formula	symmetry	system	functional	result
Co4Pd3Ni3	P3m1, trigonal	-	SevenNet-l3i5 (machine-learned potential)	C44 44.27 GPa; VRH Poisson's ratio 0.355; polycrystalline longitudinal sound velocity 5.354 km s⁻¹; transverse sound velocity vt of the polycrystalline aggregate 2.537 km s⁻¹; θD from elastic constants 366.3 K
CuCNS	P63mc, hexagonal	-2.4% uniaxial strain along [1-100]	WC	directionally averaged hole effective mass (harmonic mean) 0.750 m_0; energy relative to the unstrained structure 1.327 meV atom⁻¹